{"compound": "diffusion of Hf along the Cu(111)–TaN(0001) coincidence boundary, with Ta-terminated WC-type TaN", "system": "matched at 4:3 surface cells, rotated by 30°, TaN strained by -0.6% and -0.6%", "method": "DFT (r2SCAN)", "remark": "this method missed its lab check; an idealized interface", "segregation energy referenced to the solute's lowest-energy site in bulk Cu (negative values favor segregation) [eV]": -0.16}
{"compound": "interstitial Ge in 42% H a-SiC:H", "system": "mean over cells' lowest sites", "method": "HSE06 on r2SCAN geometries", "remark": "not checked against measurements; the glass is a bond-switching model; a charge between them is left out, as it didn't stay on the guest", "transition level (+2/0) above Ev [eV]": 0.34}
{"compound": "initially bare Au(111), after adsorbing 20.6 Cl per nm²", "system": "reaction HCl(g) → Cl(surface) + 1/2 H2(g), 0.87 nm² cell", "method": "r2SCAN+rVV10", "remark": "this method missed its lab check; a lower structure may exist; a rebuilt layer, which a real surface needn't reach", "avg. reaction energy, zero to current coverage [eV]": 0.21}
{"compound": "GaAs", "system": "complex formed by a C-for-As substitution and an As vacancy, net spin 0 μB at charge +2 and 1 μB at charge +1", "method": "HISS", "remark": "one charge is never the lowest (negative U); such values missed their lab check", "vertical emission energy for radiative capture of an electron by the defect in charge state +2 [eV]": 0.72, "E_abs for electron photoemission to the conduction band from q = +1 (vertical) [eV]": 1.64, "vertical emission energy for recombination of a valence band hole with the defect in charge state +1 [eV]": 0.08, "vertical optical ionization energy, hole to the valence band, initial charge state +2 [eV]": 1.00}